| Compound | Case | Method | Remark | Result |
|---|---|---|---|---|
| SiO$_2$(001) [P4$_1$2$_1$2] contacted by rock-salt PaN(100) | - | r²SCAN+rVV10 with HSE06 band edges | this method failed a lab check: a barrier's change between two metals on one substrate | electron barrier 2.56 eV; hole barrier 5.00 eV |
| cubic Si(100)/hexagonal SrAgP(10$\bar{1}$0) interface | - | r²SCAN+rVV10 with HSE06 band edges | - | valence offset (film less substrate) -0.49 eV; conduction offset (film less substrate) -0.31 eV |
| BeAl$_2$O$_4$(100) with an Al(111) overlayer | - | r²SCAN+rVV10 | - | spacing 2.02 Å |
| amorphous P0.9Hf0.1O2.45 on 4H-SiC | - | dielectric-dependent PBE0 | a learned potential made the glass | calculated insulator gap 9.155 eV |
| film of largely disordered Sr$_3$Ag on a-HfO$_2$, interfacial oxygen 4.5 nm⁻² | - | r2SCAN meta-GGA | a learned potential made the glass | work function of the parted electrode 2.891 eV |
| polar orthorhombic hafnia-structured HfO$_2$(210) with a Co(0001) overlayer | - | r²SCAN+rVV10 | this method failed a lab check: a work of adhesion's change between two substrates | work of separation 1.42 J/m²; work of adhesion (at most twice the metal's surface energy) 1.42 J/m²; contact angle 116 degrees |
| film of crystalline Zr$_3$W on a-ZrO$_2$ | - | r²SCAN with HSE06 band edges | a learned potential made the glass; doubtful | hole barrier 4.205 eV |
| P4/mmm TiAl(110) on I41/amd ZrSiO4(100) | - | r²SCAN+rVV10 | - | shortest distance across 1.85 Å; interface dipole 0.17 eV |
| Pm-3m YbHg(100) on P63/mmc Tc(10-11) | - | r²SCAN+rVV10 | - | work of separation 2.93 J/m²; shortest distance across 2.84 Å; contact potential -1.64 eV |
| Pmn21 Cu2CdSiS4(010) on C2/m As2Te3(001) | - | r²SCAN+rVV10 | - | work of separation 0.30 J/m²; shortest distance across 2.42 Å; interface dipole 0.09 eV |
| Fm-3m ErSb(100) on P63/mmc MoS2(0001) | - | r²SCAN+rVV10 | this method failed a lab check: work of separation | work of separation 0.40 J/m² |
| monoclinic V$_2$O$_5$(001)/cubic LiCl(100) | - | r²SCAN+rVV10 | - | work of separation 0.22 J/m²; shortest distance across 2.11 Å; interface dipole 0.15 eV |
| monoclinic HfZrO$_4$(10$\bar{2}$)/fcc Pt(111) | - | r²SCAN+rVV10 | an idealized interface; this method failed its lab check | inverse interface capacitance with frozen ions 1.0 m²/F; added equivalent oxide thickness with frozen ions 0.3 Å |
| 1L-Bi$_2$Te$_2$Se/1L-HfNBr | - | r²SCAN+rVV10 with HSE06 band edges | this method failed a lab check: barrier for holes | hole barrier from the lower sheet into the upper -1.380 eV |
| O as an interstitial at the interface of Er3Si5(11-21) on Si(001) | 1.69×10¹⁴ per cm² | r2SCAN meta-GGA | an idealized interface; this method failed its lab check | energy relative to the main interface site (as an interstitial, in the interior of Si) 1.87 eV; energy relative to the main interface site (as an interstitial, in the interface) 0.00 eV; energy relative to the main interface site (as an interstitial, in the interior of Er3Si5) 0.85 eV |
| ε-Cu$_{15}$Si$_4$(110)/half-Heusler HoAuSn(110) | - | r²SCAN+rVV10 | this method failed a lab check: work of separation | work of separation 2.86 J/m² |